SrBa2Li4As4 (Immm) by r2SCAN -> effective mass of holes in the b direction 0.24 m_e, effective mass of holes in the a direction 0.36 m_e, m*h,∥c 3.4 m_e
Pb2CoPuO8 (P2/m) by r2SCAN -> nearest-neighbour Co–O distance 1.94 Å, nearest-neighbour Pu–O distance 2.12 Å, nearest-neighbour Pb–O distance 2.14 Å